TiO2-II (space group Pbcn), (010) surface, 5.4 Å film
functional: LDA
electron affinity: 4.97 eV
experimental value: TiO2 (phase not stated): electron affinity 3.9 eV

(110)-oriented β-cristobalite SiO2 surface (space group #122), 12.5 Å thick film
functional: r2SCAN
electron affinity: 4.28 eV
experimental value: SiO2 (amorphous): electron affinity 0.9 eV (298 K)

(100)-oriented LaBiOSe2 surface (space group #129), 8.2 Å thick film
functional: PBEsol
electron affinity: 4.23 eV

Sn2GeS2Se4, two-dimensional crystal
functional: HSE06
remark: doubtful
electron affinity: 5.15 eV